| formula | symmetry | functional | ΔE$_{f}$ [eV atom⁻¹] | expt. |
|---|---|---|---|---|
| In$_{2}$O$_{3}$ (indium oxide) | Pnma | PBE | -1.4 | In2O3 (cubic, Ia-3): formation enthalpy -925.79 kJ/mol (298.15 K) |